Simulation summary

At the DFT-LDA level, monoclinic MoReC2Se2 in P2/m shows an average distance from the Re site to its 2 nearest neighbors of 1.976 Å.